Crystal, Space group, Method, Result
O12Sr3V5, #142, r²SCAN+U, total magnetic moment per atom 0.35 μ_B/atom
CuY5Zn4, #123, r²SCAN, imaginary part of the interband dielectric function at 0.5 eV 32; imaginary part of the interband dielectric function at 0.75 eV 20; imaginary part of the interband dielectric function at 1 eV 17; imaginary part of the interband dielectric function at 1.25 eV 16; imaginary part of the interband dielectric function at 1.5 eV 17; imaginary part of the interband dielectric function at 2 eV 15
Cs4H2BrCl, P2/m, r²SCAN+rVV10, electron density-of-states effective mass 0.53 m₀; electron effective density of states (Nc) at 300 K 9.8e+18 cm^-3; energy difference between the first and second conduction bands 0.29 eV; hole eff. mass 14 m₀; hole DOS effective mass 10 m₀; effective density of states at the valence band edge at 300 K 8.1e+20 cm^-3
Br3FrRb2, #164, r²SCAN+rVV10, mean atoms-in-molecules (AIM) basin volume for Fr 45.5 Å3; mean atoms-in-molecules (AIM) basin volume for Rb 30.0 Å3; mean atoms-in-molecules (AIM) basin volume for Br 48.7 Å3
BF6InV, #1, r²SCAN+U+rVV10, B 2p orbital occupancy per atom 0.8; centre of gravity of the occupied B 2p states with respect to the top of the valence band -10.08 eV; F 2p orbital occupancy per atom 5.6; centre of gravity of the occupied F 2p states with respect to the top of the valence band -6.86 eV
Na3Sc2Te6Y, #12, r²SCAN+rVV10, main component Vzz of the EFG tensor at Y 0.051 ×10²¹ V/m²; η of the EFG at Y 0.31; main component Vzz of the EFG tensor at Sc -0.37 ×10²¹ V/m²; η of the EFG at Sc 0.04; magnitude of e²qQ/h at the Sc site 1.97 MHz; frequency of the uppermost Sc NQR line 0.422 MHz
O6SrUV, #149, r²SCAN+U shifted to the HSE06 gap, ordinary-ray index of refraction at a wavelength of 589 nm 2.29; index of refraction along c at a wavelength of 589 nm 1.97
BaPdIn6, P4/mmm, r²SCAN, In–In nearest-neighbor distance 2.80 angstrom; nearest-neighbour Pd–In distance 2.83 angstrom; nearest-neighbour Ba–In distance 3.69 angstrom
In2Rh2Sn, #127, r²SCAN, hyperbolic window width 0.00 eV; ⟨ε2^inter⟩ (800–2500 nm) 24
Cu2O3Zn, #59, r²SCAN shifted to the HSE06 gap, na(589 nm) 3.07; nb(589 nm) 2.35; index of refraction along c at a wavelength of 589 nm 2.14
La5Sn, #12, r²SCAN, Sn 5p orbital occupancy per atom 2.8; occupied Sn 5p band centre relative to EF -1.93 eV
SrPd2Au3, P6/mmm, r²SCAN, DOS(EF) (with SOC) 0.28 per eV per atom
Br6In2LiPu, #148, r²SCAN+rVV10, total magnetic moment per atom 0.50 μ_B/atom
LaRuSi3, #107, r²SCAN, La 5d PDOS at EF (states/eV/La atom) 0.27; La 4f PDOS at EF (states/eV/La atom) 0.096; Ru 4d PDOS at EF (states/eV/Ru atom) 0.54; Si 3p PDOS at EF (states/eV/Si atom) 0.21
VPt12Zn3, P4/mmm, r²SCAN, DOS(EF) (with SOC) 0.85 per eV per atom; cohesion energy calculated with SO coupling 4.83 eV per atom
Au2BaCaGe2, #164, r²SCAN, mean atomic volume 24.2 Å³ per atom
BrCGd2, #194, r²SCAN, bulk resistivity times mean free path along the axis where the product is largest 147 ×10⁻¹⁶ Ω m²; current spin polarisation P 22 %
Ca5Sb4, Cmce, HSE06, calculated direct band gap 0.75 eV; bandgap calculated with spin–orbit coupling (SOC) 0.27 eV; calculated minimum direct band gap with spin-orbit coupling 0.69 eV
Pd4CuAu, P4/mmm, r²SCAN, DOS(EF) (with SOC) 1.02 per eV per atom
Sr3Rh2Bi4, C2/m, r²SCAN+rVV10, reflectance at a wavelength of 450 nm 40 %; reflectance at a wavelength of 550 nm 46 %; reflectance at a wavelength of 633 nm 49 %; reflectance at a wavelength of 650 nm 49 %
AgMgSe4Sn, #74, r²SCAN+rVV10, main component Vzz of the EFG tensor at Ag 4.39 ×10²¹ V/m²; η of the EFG at Ag 0.90; main component Vzz of the EFG tensor at Mg 0.53 ×10²¹ V/m²; η of the EFG at Mg 0.46; magnitude of e²qQ/h at the Mg site 2.53 MHz; frequency of the uppermost Mg NQR line 0.732 MHz
Sr3Fe2CmO8, #38, r²SCAN+U, electron density-of-states effective mass 0.83 m₀; electron effective density of states (Nc) at 300 K 1.9e+19 cm^-3; energy offset of the next same-spin conduction band 1.58 eV; hole eff. mass 4.4 m₀; hole DOS effective mass 5.7 m₀; effective density of states at the valence band edge at 300 K 3.4e+20 cm^-3
Sb2Sn2Te5, #164, r²SCAN+rVV10, electron density-of-states effective mass 0.89 m₀; electron effective density of states (Nc) at 300 K 2.1e+19 cm^-3; energy difference between the first and second conduction bands 0.05 eV; hole eff. mass 0.11 m₀; hole DOS effective mass 0.11 m₀; effective density of states at the valence band edge at 300 K 9.7e+17 cm^-3
BaPd4Pt, #65, r²SCAN, Bader partial charge averaged over Ba sites 1.32 e; Bader partial charge averaged over Pd sites -0.21 e; Bader partial charge averaged over Pt sites -0.50 e